Simulation summary

## PtZr$_{5}$Sb$_{3}$ in P6$_{3}$/mcm
DFT-r2SCAN results
net spin moment: 0.00 μB/atom

## Al$_{2}$Ta$_{5}$C$_{4}$N$_{4}$(0001) in P$\bar{3}$m1
DFT-r2SCAN results
E$_{surf}$: 0.25 J/m^2